Calculated properties

crystal; space group; case; theory; remark; result
hydrogen interstitial defect in amorphous In-Ga-Zn oxide of metal composition In:Ga:Zn = 2:3:1; -; Ga–H–Zn bridge in charge state -1, Ga–H 1.70 Å, H–Zn 1.77 Å, min. H···O separation 2.57 Å; DFT (r2SCAN); "a learned potential made the glass; this method's wavenumbers just missed their lab check"; "highest harmonic wavenumber of H 1578 cm-1; Bader charge of H -0.48 e"
nickel disilicide; #225; freestanding 1.55-nm-thick (111)-oriented thin film, 15-atomic-layer slab, both surfaces Si-terminated, unrelaxed spacing of 0.78 Å to the subsurface Ni layer, T = 300 K, transport along [10-1]; DFT (r2SCAN); not checked against measurements; "ballistic conductance per width 9.58 G₀/nm; ballistic conductance per cross-sectional area 0.478 ×10¹⁵ S/m²; ratio to the bulk's ballistic conductance per area 0.866; ratio to the bulk's conductivity (at the same constant relaxation time) 0.808"
Ge–Ge bond scission by HF2⁻ in water for the germanium model cluster GeH(OH)2–GeH3; -; associative pathway, 3 additional explicit waters, etchant concentration 1 mol/L; ωB97M-V/SMD//B3LYP-D4; this method missed its lab check; "electronic energy of the reactant complex relative to the separated reactants -46.5 kJ/mol; electronic energy of the first transition state relative to the separated reactants (Ge-F forms) -15.6 kJ/mol; electronic energy of the first intermediate relative to the separated reactants (adduct) -23.6 kJ/mol; electronic energy of the second transition state relative to the separated reactants (Ge-Ge breaks) 58.2 kJ/mol; electronic energy of the second intermediate relative to the separated reactants (with the bond broken and a new group on the center) 56.6 kJ/mol; electronic energy of the third transition state relative to the separated reactants (2 H transfers) 69.5 kJ/mol"
4L-WS2 (AbA/CaC/AcA/CaC); -; registry given bottom first, anions in caps; rev-vdW-DF2; not checked against measurements; "mean electrostatic potential at layer 2's atoms minus layer 1's (from the bottom) 68.2 mV; mean electrostatic potential at layer 3's atoms minus layer 2's (from the bottom) -0.1 mV; mean electrostatic potential at layer 4's atoms minus layer 3's (from the bottom) -8.1 mV"
wurtzite AlN with Lu on 25% of the cation sites; -; stress-free, one quasi-random Al36Lu12N48 cell; DFT (r2SCAN); not checked against measurements; "lattice constant a 3.263 Å; lattice constant c 5.088 Å"
I atom transfer from adsorbed SiI3N(CH3)2 to the Si-terminated NbSi2(10-12) surface, leaving SiI2N(CH3)2*; -; -; harmonic transition-state theory on optB88-vdW//rev-vdW-DF2; "the same calculation in rev-vdW-DF2 missed its lab check on barriers; further bonds break past the saddle"; "log10 of the forward rate constant in s⁻¹ (200 °C) 11.8; log10 of the forward rate constant in s⁻¹ (300 °C) 11.9; log10 of the forward rate constant in s⁻¹ (400 °C) 12.0; log10 of the backward rate constant in s⁻¹ (300 °C, per site at unit coverages) -2.4; log10 of the reaction probability per collision from the gas (300 °C) 0.0"
zirconium orthosilicate; #141; Gd at the Si position (Gd(Si)), μi = μi(pure element) for every species; hybrid DFT (HSE06); "the guest's 4f shell is frozen; not checked against measurements"; formation energy with Fermi level at valence band top (charge -1) 6.80 eV
gallium(III) arsenide; -; vacancy-Si pair (V(Ga)–Si(Ga)), in the lowest-energy configuration along its migration path; DFT-PBEsol; the same calculation in r2SCAN missed its lab check; "relaxation volume (charge -2, Fermi level at the valence band top) -23.1 Å³; relaxation volume (charge -2, Fermi level at the conduction band bottom) -57.4 Å³"
a 4-atom W cluster on θ-TaN(0001), with a full layer of NH in the places of the next N; -; lowest form found, unreacted with the surface; r2SCAN+rVV10; "this method missed its lab check; rests on an intact structure that is metastable against reacting with the surface; the program warned about an electronic state; the slab's magnetism may be an artefact; an idealized termination"; "binding energy per atom against isolated adatoms (positive if bound) 0.88 eV; energy to detach one atom as an isolated adatom 1.53 eV; energy per atom relative to the bulk metal 3.11 eV; binding energy per atom against free atoms (positive if bound) 5.24 eV; energy to split into adsorbed clusters of 2 and 2 atoms 2.71 eV"
NO on Ru(10-15); -; -; rev-vdW-DF2; this method missed its lab check on binding energies; "harmonic free energy of adsorption at 10 Pa (200 °C) -1.96 eV; harmonic free energy of adsorption at 10 Pa (300 °C) -1.70 eV; harmonic free energy of adsorption at 10 Pa (400 °C) -1.44 eV"
reaction MoHCp2* → MoCp2* + H* on Mo/Si-terminated tetragonal MoSi2(110); -; -; rev-vdW-DF2; -; "Mo-H distance in the transition state (breaking bond) 2.95 Å; magnitude of the transition state's imaginary frequency (rigid slab) 186 cm-1; net Bader charge on the adsorbate in the transition state -0.48 e; zero-point correction to the forward barrier -0.07 eV"
the aqueous equilibrium [Ce(OH)(H2O)7]²⁺ ⇌ [Ce(OH)2(H2O)5]⁺ + H2O + H⁺; -; -; LC-ωPBE-D3(BJ)/SMD//B3LYP-D4 with no outer waters and a literature proton hydration energy; "the same calculation in ωB97M-V/SMD missed its lab check; the method's mean absolute error on like measurements is 4.1 log units"; pKa at 25 °C 10.8